Calculated properties

When a complex of a Ga substitutional on Zr and a Cl substitutional on O in monoclinic ZrO2 (#14) (charge -1, spin 1/2, on the O site with 3 Zr at a mean 2.09 Å, about C1 symmetry) is calculated with HSE06 hybrid DFT (remark: this charge is never the stable one), the total spin population on the Cl atoms is 0.01 electrons, the total spin population on the Ga atoms is 0.00 electrons, the total spin population on the O atoms is 0.29 electrons and the total spin population on the Zr atoms is 0.70 electrons.